Simulation summary

crystal  space group  system  functional  result
MgAg₂Al₂  C2/m  under 4.5 GPa  r2SCAN meta-GGA  N(E) within ~0.2 eV of E_F 0.233 states/eV per atom
Cu₂AlBSe₄  I-4  -1.5% [001] uniaxial strain  vdW-DF3-opt1  mean atomic volume 19.0 Å³ per atom